Calculated properties

formula  space group  theory  energy of mixing from Zn2SnGeAs4 and Zn2PbGeAs4 in the I-4 structure [meV/atom]
Zn4SnPbGe2As8  C2  PBEsol+D3  0.703